Computed values

formula, system, theory, remark, Al 2p3/2 CLS relative to the substrate component [eV], "Al 2p3/2 XPS shift due to initial-state effects, measured from the substrate's own peak [eV]", final-state term of ΔEB(Al 2p3/2) relative to the substrate peak [eV]
pristine α-Al2O3(0001), "surface Al atom (bonded to 3 O, and to C of the adsorbate; 0.4 Å above the adsorbate-free surface's top heavy atom; one of 2 alike) beside intact adsorbed AlMe2Cl, areal coverage of 0.73 per square nanometer", r2SCAN ΔSCF on r2SCAN+rVV10 geometries, "its lab check passed, but had no case like this", 0.24, -0.01, 0.25